Computed values

Formula & Space group & Case & Functional & Specific surface energy [J/m^2] \\
\hline
(001)-oriented monoclinic HfGeO4 surface & No. 13 & slab thickness = 4.9 Å & PET-MAD-S 1.6 (machine-learned potential) & 1.3 \\